Simulation summary

Crystal & Symmetry & Case & Functional & Remark & Formation enthalpy [eV] \\
\hline
ordered Sn$_{0.25}$Si$_{0.25}$Ge$_{0.5}$ & Pmc2$_1$, No. 26 & neutral Ge-on-Si antisite (Ge$_{\mathrm{Si}}$) (site 2 of 2), 32-atom cell, μ$_i$ = μ$_i$(pure element) & GAM & doubtful: it includes the strain energy of another functional's geometry & -0.13 \\
Sn$_4$As$_3$S & Cmmm, No. 65 & neutral Sn-on-As antisite (Sn$_{\mathrm{As}}$) (site 1 of 2), 32-atom cell, μ$_i$ = μ$_i$(pure element) & PBEsol & - & 0.69 \\
HfGe5N8 & R-3m & neutral N vacancy (next to 4 Ge), 28-atom cell, from the pure elements & PET-MAD-S 1.6 (machine-learned potential) & - & 2.73 \\
In4GaAlN6 & P3 & neutral N vacancy (next to 1 Ga and 3 In), 36-atom cell, from the pure elements & r2SCAN & - & 1.93 \\
Sc2HfZr4Ti & P4/mmm & neutral O interstitial, 32-atom cell, from the pure elements & PBEsol & - & -5.90 \\
CdIn2SiAs4 & I-42m & neutral As vacancy, 32-atom cell, from the pure elements & PBEsol & - & 2.39 \\
Ag$_2$Cu$_5$Al$_5$ & P3m1, No. 156 & neutral Cu-on-Al antisite (Cu$_{\mathrm{Al}}$) (site 5 of 5), 48-atom cell, μ$_i$ = μ$_i$(pure element) & PBEsol & doubtful & -0.50 \\
Al5P4As & Cm & neutral F interstitial, 50-atom cell, from the pure elements & SevenNet-l3i5 (machine-learned potential) & - & -2.83 \\
InGa$_7$Te$_2$Se$_6$ & P1, No. 1 & neutral vacant Ga site (Va$_{\mathrm{Ga}}$) (site 1 of 7), 32-atom cell, μ$_i$ = μ$_i$(pure element) & rVV10 & - & 2.32 \\
CdS (cadmium sulfide) & R3m, No. 160 & neutral vacant S site (Va$_{\mathrm{S}}$) (site 3 of 3), S-rich limit, 24-atom supercell & r2SCAN & - & 3.15 \\
antiperovskite Fe$_3$ZnC & - & neutral vacant C site (Va$_{\mathrm{C}}$), 35-atom cell, μ$_i$ = μ$_i$(pure element) & r2SCAN & - & -0.71 \\
InTaOBr$_4$ & P1, No. 1 & neutral vacant Br site (Va$_{\mathrm{Br}}$) (site 1 of 2), 28-atom cell, μ$_i$ = μ$_i$(pure element) & PET-OMAD-S (machine-learned potential) & doubtful: it includes the strain energy of another functional's geometry & 2.04 \\
Ag$_5$BiTe$_6$ & C2/m, No. 12 & neutral vacant Te site (Va$_{\mathrm{Te}}$) (site 2 of 2), 36-atom cell, μ$_i$ = μ$_i$(pure element) & LDA & doubtful: it includes the strain energy of another functional's geometry & 1.03 \\
CaAgAl6 & P4/mmm & neutral Al-on-Ca antisite, 32-atom cell, from the pure elements & r2SCAN-L & doubtful: it includes the strain energy of another functional's geometry & 2.78 \\
ZrTa$_2$Ir$_9$ & P4/mmm, No. 123 & neutral vacant Ir site (Va$_{\mathrm{Ir}}$) (site 4 of 4), 24-atom cell, μ$_i$ = μ$_i$(pure element) & AM05 & doubtful: it includes the strain energy of another functional's geometry & 3.40 \\
Sc$_3$ZrO & Pm$\bar{3}$m, No. 221 & neutral native Sc interstitial (Sc$_{\mathrm{i}}$), 35-atom cell, μ$_i$ = μ$_i$(pure element) & HSE06 & doubtful: it includes the strain energy of another functional's geometry & 3.56 \\